DFT results

| compound | system | method | remark | result |
|---|---|---|---|---|
| fluorinated monoclinic HfO2(-111), with 18.3 F per nm² | surface Hf atom (bonded to 3 O and 4 F, and to N of the adsorbate; 2.0 Å below the adsorbate-free surface's top heavy atom) beside intact adsorbed HNMe2, coverage 0.76 per nm² | PBEsol ΔSCF on r²SCAN+rVV10 geometries | its lab check passed, but had no case like this; the surface is metastable, as it has a lower form; a bond of the surface opens; less sure for a transition metal in a compound | core-level Hf 4f7/2 binding-energy shift (relative to the substrate's own line) 0.94 eV |
| β-Si<sub>3</sub>N<sub>4</sub> (0001) with surface densities of 6.0 nm⁻² for NH<sub>2</sub> and 6.0 nm⁻² for NH | Hf atom (in a molecule with no bond to the surface; bonded to 4 N) of intact adsorbed Hf(NEt2)4, surface coverage 0.67 nm⁻² | r²SCAN ΔSCF on r²SCAN+rVV10 geometries | not checked against measurements; less sure for a transition metal in a compound | core-level Hf 4f7/2 binding-energy shift (relative to Hf bonded to 4 N in gaseous Hf(NEt2)4) -0.58 eV; initial-state part of the Hf 4f7/2 shift (relative to Hf bonded to 4 N in gaseous Hf(NEt2)4) 0.11 eV; final-state (screening) part of the Hf 4f7/2 shift (relative to Hf bonded to 4 N in gaseous Hf(NEt2)4) -0.69 eV |
| OH-terminated amorphous Ta<sub>2</sub>O<sub>5</sub> (4.7 OH nm⁻²) | Hf atom (bonded to 4 Cl, and to 2 O of the surface) of intact adsorbed HfCl4, surface coverage 0.79 nm⁻² | HSE06 ΔSCF on r²SCAN+rVV10 geometries | not checked against measurements; one small patch, and a learned potential made the glass; the surface is metastable, as it has a lower form; less sure for a transition metal in a compound | core-level Hf 4f7/2 binding-energy shift (relative to Hf bonded to 4 Cl in gaseous HfCl4) -2.44 eV |
| hydroxylated wurtzite ZnO(10-10), with 3.0 terminal OH, 3.0 bridging OH and 3.0 H2O per nm² | Hf atom (in C6H18HfN3; bonded to 3 N, and to 2 O of the surface) of the adsorbed product of the step O-H* + Hf(NMe2)4 → O-Hf(NMe2)3* + HNMe2, coverage 0.75 per nm² | HSE06 ΔSCF on r²SCAN+rVV10 geometries | not checked against measurements; the product may have lower forms; less sure for a transition metal in a compound | core-level Hf 4f7/2 binding-energy shift (relative to Hf bonded to 4 N in gaseous Hf(NMe2)4) -0.23 eV |